Simulation summary

We ran RPBE//r2SCAN+rVV10 on the reaction N-SiH(NMe2)2* + H → N-Si(NMe2)2* + H2 (hydrogen abstraction by a radical; following N-H* + SiH(NMe2)3 → N-SiH(NMe2)2* + HNMe2; the grafted Si is bonded to one NH of the surface) on β-Si3N4(0001) with 6.0 NH2 and 6.0 NH per nm² (1.50 nm² cell) (remark: not checked against measurements; no saddle was found) and found that its effective energy barrier including the desorption step (largest climb from any state to any later state) is 0.00 eV.
When inward diffusion of F at the Al-terminated γ-TiAl(110) surface (indices of the four-atom cell, 1.5 F atoms/nm², from its most stable site up to 2.15 Å deep to that 2.15 to 5 Å deep) is calculated with RPBE on rescaled rev-vdW-DF2 geometries (remark: not checked against measurements), the overall electronic energy barrier (w/o ZPVE) is 0.53 eV.